First-principles data

Calculations on MgLaSn [P63/mmc] with hybrid DFT (HSE06) yield a near-Fermi-level density of states (DOS, window half-width ≈ 0.2 eV) of 0.508 states/eV per atom.